Computed values

compound	case	method	remark	result
a-InGaO (In:Ga = 1:5)	O atom (neighbours Ga at 1.88 Å (which has 5 O), Ga at 1.91 Å (5 O), Ga at 1.95 Å (5 O)), defect-free, quenched sample 2, 1 eV broadening, energy scale calibrated to ZnO's measured peak	LAK with a full core hole on r²SCAN geometries	not checked against measurements; a learned potential made the glass	O K-edge XAS peak cross-section (1st of 4 peaks) 1.59 Mb; O K-edge absorption cross section at the 2nd of 4 peaks 0.62 Mb; maximum cross-section of the 3rd of 4 peaks in the O K-edge absorption spectrum 0.78 Mb; O K-edge absorption cross section at the 4th of 4 peaks 0.48 Mb
amorphous In-Ga-Zn-O (In:Ga:Zn = 1:2:1)	O atom (neighbours Ga at 1.83 Å (which has 4 O), Ga at 1.86 Å (4 O), In at 2.14 Å (6 O)), defect-free, quenched sample 6, 1 eV broadening, energy scale calibrated to ZnO's measured peak	r²SCAN with a full core hole	not checked against measurements; a learned potential made the glass	O K-edge XAS peak cross-section (1st of 3 peaks) 0.78 Mb; O K-edge absorption cross section at the 2nd of 3 peaks 0.97 Mb; maximum cross-section of the 3rd of 3 peaks in the O K-edge absorption spectrum 0.88 Mb
a-InZnO (In:Zn = 1:2)	O atom (of a hydroxyl; neighbours Zn at 2.05 Å (which has 4 O), Zn at 2.12 Å (4 O), In at 2.25 Å (6 O); H at 0.971 Å; 0.97 Å from the defect) at interstitial H (charge +1; as a hydroxyl; nearest metals Zn at 2.4 Å, Zn at 2.5 Å, In at 2.7 Å, In at 2.7 Å and Zn at 3.0 Å), 1 eV broadening, energy scale calibrated to ZnO's measured peak	r²SCAN with half a core hole	not checked against measurements; a learned potential made the glass	O K-edge XAS peak cross-section (1st of 2 peaks) 1.41 Mb; O K-edge absorption cross section at the 2nd of 2 peaks 1.05 Mb
a-GaZnO (Ga:Zn = 1:1)	O atom (neighbours Ga at 1.87 Å (which has 5 O), Zn at 1.94 Å (4 O), Ga at 2.07 Å (5 O), Zn at 2.21 Å (5 O)), defect-free, quenched sample 8, 1 eV broadening, energy scale calibrated to ZnO's measured peak	LAK with a full core hole on r²SCAN geometries	not checked against measurements; a learned potential made the glass	O K-edge XAS peak cross-section (1st of 3 peaks) 1.14 Mb; O K-edge absorption cross section at the 2nd of 3 peaks 0.65 Mb; maximum cross-section of the 3rd of 3 peaks in the O K-edge absorption spectrum 0.74 Mb
a-InGaO (In:Ga = 3:1)	O atom (neighbours In at 2.02 Å (which has 4 O), In at 2.10 Å (5 O), In at 2.12 Å (6 O); 3.16 Å from the defect) at an O vacancy (charge +2; the missing O was bonded to 2 In and 1 Ga; nearest metals Ga at 2.1 Å, In at 2.5 Å, In at 2.7 Å, In at 3.1 Å and In at 3.2 Å), 1 eV broadening, energy scale calibrated to ZnO's measured peak	r²SCAN with half a core hole	not checked against measurements; a learned potential made the glass	O K-edge XAS peak cross-section (1st of 4 peaks) 0.86 Mb; O K-edge absorption cross section at the 2nd of 4 peaks 0.92 Mb; maximum cross-section of the 3rd of 4 peaks in the O K-edge absorption spectrum 0.93 Mb; O K-edge absorption cross section at the 4th of 4 peaks 0.47 Mb
low-density amorphous structure of InGaZnO4 at 4.75 grams per cubic centimetre	O atom (neighbours Zn at 1.89 Å (which has 4 O), Zn at 2.01 Å (4 O), In at 2.07 Å (5 O)), defect-free, quenched sample 7, 1 eV broadening, energy scale calibrated to ZnO's measured peak	r²SCAN with half a core hole	not checked against measurements; a learned potential made the glass	O K-edge XAS peak cross-section (1st of 2 peaks) 1.07 Mb; O K-edge absorption cross section at the 2nd of 2 peaks 0.69 Mb
amorphous In-Ga-Zn-O (In:Ga:Zn = 4:1:1)	O atom (of a hydroxyl; neighbours In at 2.20 Å (which has 6 O), In at 2.21 Å (6 O), In at 2.38 Å (5 O); H at 0.967 Å; 0.97 Å from the defect) at interstitial H (charge +1; as a hydroxyl; nearest metals In at 2.6 Å, In at 2.7 Å, In at 2.7 Å, In at 3.0 Å and In at 3.1 Å), 1 eV broadening, energy scale calibrated to ZnO's measured peak	r²SCAN with a full core hole	not checked against measurements; a learned potential made the glass	O K-edge XAS peak cross-section (1st of 2 peaks) 1.37 Mb; O K-edge absorption cross section at the 2nd of 2 peaks 0.86 Mb
a-InGaO (In:Ga = 1:1)	O atom (neighbours Ga at 1.91 Å (which has 5 O), In at 2.04 Å (5 O), In at 2.13 Å (6 O)), defect-free, quenched sample 6, 1 eV broadening, energy scale calibrated to ZnO's measured peak	r²SCAN with half a core hole	not checked against measurements; a learned potential made the glass	O K-edge XAS peak cross-section (1st of 2 peaks) 0.83 Mb; O K-edge absorption cross section at the 2nd of 2 peaks 1.19 Mb